rev-vdW-DF2 gives N adsorbed on Al-terminated NiAl(100) (nitrogen in the energetically favored site, area density 1.5 nm⁻²) a lowest of three vibrational eigenfrequencies with only the N atom free to move of 372 cm⁻¹, a frequency ν of the second stiffest of the three localized N modes with the host held fixed of 394 cm⁻¹ and a frequency ν of the stiffest of the three localized N modes with the host held fixed of 407 cm⁻¹.